Computed values

HSE12s predicts that VNb5 in C2/m, #12 has a density of states within about 0.2 eV of the Fermi energy of 1.288 states/eV per atom.
HSE predicts that a (100)-oriented AuCoBaP surface in P4/nmm, #129 (7.6 Å film) has a density of states within about 0.2 eV of the Fermi energy of 0.287 states/eV per atom.
rev-vdW-DF2 predicts that a (010)-oriented IrYGe surface in Pnma, #62 (8.5 Å film) has a density of states within about 0.2 eV of the Fermi energy of 0.543 states/eV per atom.
HSE gives a (10-10)-oriented D019 Fe3Ge surface in P63/mmc, #194 (8.8 Å film) a density of states within about 0.2 eV of the Fermi energy of 0.323 states/eV per atom, a DOS spin polarization near EF of -31.28 % and a highest spin magnetic moment among all atomic sites of 3.050 μ_B.
HSEsol gives a (10-10)-oriented AlCuZr surface in P-62m, #189 (5.7 Å film) a density of states within about 0.2 eV of the Fermi energy of 0.863 states/eV per atom.
HSE predicts that a (001)-oriented LaSr2F8 surface in Immm, #71 (18.2 Å film) has a density of states within about 0.2 eV of the Fermi energy of 0.312 states/eV per atom.
r2SCAN+D4+SOC gives a (10-10)-oriented Bi2AuSb surface in R-3m, #166 (5.0 Å film) a density of states within about 0.2 eV of the Fermi energy of 0.346 states/eV per atom.
r²SCAN gives the (11-20) surface of Mg4Pt2GaGe in P-6m2 (6.5 Å film) a density of states within about 0.2 eV of the Fermi energy of 0.394 states/eV per atom.
r2SCAN+SOC gives a (100)-oriented Al2AgTi surface in I-4m2, #119 (9.7 Å film) a density of states within about 0.2 eV of the Fermi energy of 0.895 states/eV per atom.
GGA-PBEsol predicts that a (010)-oriented Ga2PdY2 surface in C2/m, #12 (4.3 Å film) has a density of states within about 0.2 eV of the Fermi energy of 0.874 states/eV per atom.
HSEsol gives a (001)-oriented IrScY surface in Pnma, #62 (17.1 Å film) a density of states within about 0.2 eV of the Fermi energy of 0.647 states/eV per atom.
r²SCAN predicts that a (110)-oriented Zn3TiSc2 surface in P4/mmm, #123 (9.1 Å film) has a density of states within about 0.2 eV of the Fermi energy of 1.167 states/eV per atom.
GGA-PBEsol gives a (010)-oriented Sc5AsSe5 surface in C2/m, #12 (8.1 Å film) a density of states within about 0.2 eV of the Fermi energy of 0.316 states/eV per atom.
r²SCAN predicts that a (100)-oriented Sc4SbTe3 surface in I4/mmm, #139 (11.6 Å film) has a density of states within about 0.2 eV of the Fermi energy of 0.664 states/eV per atom.
optB88-vdW gives a (100)-oriented NiPdLaGe2 surface in P4/nmm, #129 (4.2 Å film) a density of states within about 0.2 eV of the Fermi energy of 0.775 states/eV per atom.
rev-vdW-DF2 gives the (11-20) surface of HfTiAsP in P-3m1 (7.2 Å film) a density of states within about 0.2 eV of the Fermi energy of 0.718 states/eV per atom.
HSE gives a (001)-oriented GaMnGe surface in I4/mmm, #139 (17.2 Å film) a density of states within about 0.2 eV of the Fermi energy of 0.307 states/eV per atom, a DOS spin polarization near EF of -13.40 % and a highest spin magnetic moment among all atomic sites of 3.650 μ_B.
optB88-vdW predicts that a (110) thin film of InNiPdY (about 9 Å thick) has a density of states within about 0.2 eV of the Fermi energy of 0.619 states/eV per atom.
GGA-PBEsol predicts that the (11-20) surface of Sc2N in R-3m (4.8 Å film) has a density of states within about 0.2 eV of the Fermi energy of 1.246 states/eV per atom.
GGA-PBEsol gives the (100) surface of CaAu2GaAl in I-4m2 (6.2 Å film) a density of states within about 0.2 eV of the Fermi energy of 0.576 states/eV per atom.
AM05 predicts that a (100)-oriented ZnNiPt2 surface in I4/mmm, #139 (9.7 Å film) has a density of states within about 0.2 eV of the Fermi energy of 1.004 states/eV per atom, a DOS spin polarization near EF of -57.49 % and a highest spin magnetic moment among all atomic sites of 0.718 μ_B.
SG4 gives a (110)-oriented ZnAu2Ni surface in P4mm, #99 (8.1 Å film) a density of states within about 0.2 eV of the Fermi energy of 0.490 states/eV per atom.
HSE predicts that Ta2Y2C3 in C2/m, #12 has a density of states within about 0.2 eV of the Fermi energy of 0.324 states/eV per atom.
HISS predicts that the (110) surface of Ti5Rh4Pt in P4/mmm (8.2 Å film) has a density of states within about 0.2 eV of the Fermi energy of 0.609 states/eV per atom.
r²SCAN gives a (001) thin film of ZnPdYb (about 8 Å thick) a density of states within about 0.2 eV of the Fermi energy of 0.447 states/eV per atom.
r²SCAN predicts that the (010) surface of BaZnGa in Pnma (9.7 Å film) has a density of states within about 0.2 eV of the Fermi energy of 0.455 states/eV per atom.
HSE predicts that a (010)-oriented NiPS surface in Pca21, #29 (11.0 Å film) has a density of states within about 0.2 eV of the Fermi energy of 0.304 states/eV per atom.
HISS predicts that the (100) surface of Ca2AlF8 in C2/m (8.8 Å film) has a density of states within about 0.2 eV of the Fermi energy of 0.451 states/eV per atom.
SCAN+rVV10 gives a (11-20)-oriented AlGaBa surface in P-6m2, #187 (17.7 Å film) a density of states within about 0.2 eV of the Fermi energy of 0.648 states/eV per atom.
r²SCAN predicts that PdRh in P3m1, #156 has a density of states within about 0.2 eV of the Fermi energy of 1.673 states/eV per atom and a Fermi-surface average of vF of 2.793 10⁵ m/s.
GGA-PBEsol predicts that a (100) thin film of HfGe2 (about 8 Å thick) has a density of states within about 0.2 eV of the Fermi energy of 0.688 states/eV per atom.
BLYP gives Ga4CoIrSc2 in Amm2, #38 a density of states within about 0.2 eV of the Fermi energy of 0.702 states/eV per atom.